Calculated properties

## K6MnF8 (space group Fm-3m)
r2SCAN+U results
bulk elastic modulus: 34 GPa

## Pt5Be4Cd (space group P4/mmm), (103) slab
DFT-LDA results
surface formation energy: 2.13 J/m^2

## Sb2SiTe4 (space group R-3m)
HSE06+D3 results
E_form: -0.03 eV/atom

## Pd9GaSn2 (space group I4mm)
r2SCAN meta-GGA results
E_form: -0.48 eV/atom

## Mo3CoB3 (space group Cmcm), face: (0 1 0), rich: Mo
r2SCAN meta-GGA results
γ_(010) (most stable termination, Mo-rich limit): 3.28 J/m^2
work function of the most stable (010) termination in the Mo-rich limit: 4.44 eV

## Ba3SrLa8F32 (space group Cm), spin polarization neglected
PBE0 results
E_form: -4.27 eV/atom

## Ag3SnTe3 (space group R-3), (0001) slab
r2SCAN+rVV10 results
surface formation energy: 0.41 J/m^2

## ZnNb12Se16 (space group P-1)
r2SCAN+rVV10 results
modulus of rigidity (G): 50 GPa
modulus of elasticity in tension: 125 GPa

## YAg3Te3 (space group R-3), (2-1-13) slab
r2SCAN meta-GGA results
surface formation energy: 0.27 J/m^2

## Sc4P3Te (space group P6_3/mmc)
r2SCAN meta-GGA results
modulus of rigidity (G): 64 GPa
modulus of elasticity in tension: 157 GPa

## MgHgSe2 (space group I-42d), (100) slab
r2SCAN+rVV10 results
surface formation energy: 0.49 J/m^2

## Sn3GeTe4 (space group R3m)
r2SCANh results
atomic volume: 32.1 A^3/atom

## Sc3SnC (space group Pm-3m), (110) slab
DFT (PBEsol) results
surface formation energy: 1.87 J/m^2

## K2Nb3Br9 (space group C2/m)
HSE06 hybrid DFT results
theoretical bandgap energy: 1.43 eV

## ScZr2Ni (space group Cmcm), (130) slab, spin polarization neglected
r2SCAN meta-GGA results
surface formation energy: 1.59 J/m^2

## Sr4Ga3Si (space group Pmm2), (001) slab
r2SCAN meta-GGA results
remark: on the second side of (001), next to Ga and Sr
r2SCAN E_act for surface dissociation of H2 (gas-phase initial state): 0.12 eV
r2SCAN TS energy for H2 dissociation relative to the gas-phase molecule and clean surface: 0.12 eV
final-state energy for H2 dissociation onto adjacent sites (r2SCAN): -0.93 eV

## Al2Ge2O7 (space group C2/c)
r2SCAN meta-GGA results
density ρ: 4.10 g/cc
decomposition energy (negative if stable): 28 meV per atom
cohesive energy of the solid: 5.64 eV/atom

## Mg2ZnS3 (space group Cmc21)
the study of doping limits (r2SCAN, against HSE06's band edges) results
p-type Fermi-level pinning energy above the valence-band maximum: 0.21 eV
n-type doping limit below the conduction band minimum: 0.27 eV
larger of the doping-limit offsets E_C − E_lim(n) and E_lim(p) − E_V: 0.27 eV

## NaGe3Te4 (space group Cmmm), (111) slab
r2SCAN+rVV10 results
surface formation energy: 0.33 J/m^2

## V6CoGa (space group Pm-3)
r2SCAN meta-GGA results
density ρ: 7.03 g/cc
decomposition energy (negative if stable): 37 meV per atom
cohesive energy of the solid: 4.63 eV/atom

## Sc4Te5Se (space group C2/m)
r2SCAN+rVV10 results
atomic volume: 28.5 A^3/atom

## MnGa2Se4 (space group I-4), gap: G0W0, wavelength: 589, thickness: 500
an independent-particle absorption spectrum (r2SCAN, shifted to G0W0's gap) results
theoretical blueshift of the optical absorption onset from the electronic band gap: 0.07 eV
RI at 589 nm: 2.60
589 nm birefringence: 0.009

## Nb2GeC MAX phase (space group P6_3/mmc), (10-11) slab
r2SCAN meta-GGA results
surface formation energy: 2.15 J/m^2

## Zr3Tc2Al (space group P-3m1)
r2SCAN meta-GGA results
density ρ: 7.56 g/cc
decomposition energy (negative if stable): 5 meV per atom
cohesive energy of the solid: 6.02 eV/atom
N(E_F): 0.42 per eV per atom

## Ba2PbO3 (space group P-1), (100) slab
r2SCAN meta-GGA results
ionization potential (IP): 4.54 eV

## Ni11Ge2Te4 (space group P4mm)
r2SCAN+rVV10 results
remark: the magnetic order is undecided
largest local moment: 0.17 μB
magnetization: 0.02 T
spin polarization ratio at the Fermi energy (absolute value): 2 %
lowest energy among non-FM spin configurations, referenced to FM: 0.0 meV per magnetic atom

## BeZnGe2As4 (space group I-42m), H(i)
r2SCAN, against HSE06's band edges results
E_f(H_i⁺, E_F = E_VBM): 1.32 eV

## As2TeSe2 (space group P2_1/c)
r2SCAN meta-GGA results
net magnetization: 0.00 μ_B/atom

## ZrCoSi (space group Pnma), (112) slab
r2SCAN meta-GGA results
work function Φ: 4.05 eV

## NaUF6 (space group Fm-3m)
HSE06 hybrid DFT results
theoretical bandgap energy: 4.36 eV

## HfZrIr (space group Fmmm), (311) surface
the study of a molecule's splitting in DFT (r2SCAN, on a path from the gas that only a learned potential relaxed) results
remark: on (311)
r2SCAN E_act for surface dissociation of H2O (gas-phase initial state): 0.00 eV

## Cu2CdSiSe4 (space group Pmn21)
r2SCAN meta-GGA results
E_form: -0.47 eV/atom